DFT results

crystal & symmetry & method & computed E_g^dir [eV] & D_calc [g/cm³] & ΔE vs. competing phases [meV atom⁻¹] \\
\hline
NaTlV2O12P2 & P-1, triclinic & DFT-HSE06 & 3.64 & 3.72 & 24 \\